We ran r²SCAN on PuRu₃C (plutonium ruthenium carbide) (Pm-3m) and found that its D(E) averaged from about 0.4 eV below to about 0.4 eV above EF is 0.640 states/eV per atom, its spin polarisation near the Fermi level is 38.41 % and its maximum site-projected spin moment is 4.380 Bohr magnetons.

When Hf₂IrSi₂ (hafnium iridium silicide) (P4/mbm) is calculated with rMS-RPBEl, the D(E) averaged from about 0.4 eV below to about 0.4 eV above EF is 0.346 states/eV per atom.

We ran PBEsol on Ti₂V₂GaS₈ (titanium vanadium gallium sulfide) (Imm2) and found that its D(E) averaged from about 0.4 eV below to about 0.4 eV above EF is 0.516 states/eV per atom, its spin polarisation near the Fermi level is -1.23 % and its maximum site-projected spin moment is 0.325 Bohr magnetons.

We ran PBEsol on Mo_Nb (site 3 of 5) in intermetallic Nb₁₄VSn (P4/mmm) (1 out of 28) and found that its D(E) averaged from about 0.4 eV below to about 0.4 eV above EF is 1.107 states/eV per atom.

We ran r²SCAN on Cu_Ru (next to 1 Co, 4 Ru, 8 Si and 1 W) in WRu₃CoSi₅ (tungsten ruthenium cobalt silicide) (P4mm) (1 out of 12) and found that its D(E) averaged from about 0.4 eV below to about 0.4 eV above EF is 0.434 states/eV per atom.

When Fe₄B₃ (iron boride) (C2/c) is calculated with r²SCAN, the D(E) averaged from about 0.4 eV below to about 0.4 eV above EF is 0.474 states/eV per atom, the spin polarisation near the Fermi level is -27.86 % and the maximum site-projected spin moment is 2.225 Bohr magnetons.

When Ni_Co in L21 AlCo₂Ta (1 out of 16) is calculated with HSE12s, the D(E) averaged from about 0.4 eV below to about 0.4 eV above EF is 0.249 states/eV per atom, the spin polarisation near the Fermi level is -16.70 %, the net spin magnetisation per cell is 19.79 Bohr magnetons and the maximum site-projected spin moment is 1.745 Bohr magnetons.

We ran LDA on Cu₂Pd₃O₈ (copper palladium oxide) (Imm2) and found that its D(E) averaged from about 0.4 eV below to about 0.4 eV above EF is 0.426 states/eV per atom.

When BaSr7Pd2Au6 (Fmm2) is calculated with r²SCAN, the D(E) averaged from about 0.4 eV below to about 0.4 eV above EF is 0.517 states/eV per atom and the ΔH_mix relative to Sr₄PdAu₃ (Pmm2) and Ba₄PdAu₃ (Pmm2) is 2.666 meV atom⁻¹.

When L12 Rh₃Nb is calculated with MS1, the D(E) averaged from about 0.4 eV below to about 0.4 eV above EF is 0.496 states/eV per atom.

When neutral Rh_Sn (next to 5 Ca, 2 Pd, 1 Rh and 4 Sn) in intermetallic Ca₂RhPdSn₄ (Amm2) (supercell size: 32 atoms) is calculated with PBEsol, the D(E) averaged from about 0.4 eV below to about 0.4 eV above EF is 0.430 states/eV per atom.

When Ni10AlGaAs2 (I4/mmm) is calculated with LDA, the D(E) averaged from about 0.4 eV below to about 0.4 eV above EF is 0.411 states/eV per atom.

We ran SOGGA on In substituting for Cu (site 2 of 2) in Cu3SbS4 (Pmn21) (1 in 12) (remark: doubtful: the average over energy may be far from the value at the Fermi level itself, and can even change the other way) and found that its D(E) averaged from about 0.4 eV below to about 0.4 eV above EF is 0.332 states/eV per atom.

When Ta_Hf in Hf₂CrB₆ (hafnium chromium boride) (P-31m) (1 out of 6) is calculated with HSE06, the D(E) averaged from about 0.4 eV below to about 0.4 eV above EF is 0.134 states/eV per atom, the spin polarisation near the Fermi level is 47.42 %, the net spin magnetisation per cell is 7.795 Bohr magnetons and the maximum site-projected spin moment is 2.807 Bohr magnetons.

We ran r²SCAN on intermetallic V₄CoOs₃ (Im-3m) and found that its D(E) averaged from about 0.4 eV below to about 0.4 eV above EF is 0.749 states/eV per atom, its spin polarisation near the Fermi level is 49.36 % and its maximum site-projected spin moment is 1.669 Bohr magnetons.

When Ti₃ZrGe₃Si₅ (P2) is calculated with LDA, the D(E) averaged from about 0.4 eV below to about 0.4 eV above EF is 0.386 states/eV per atom.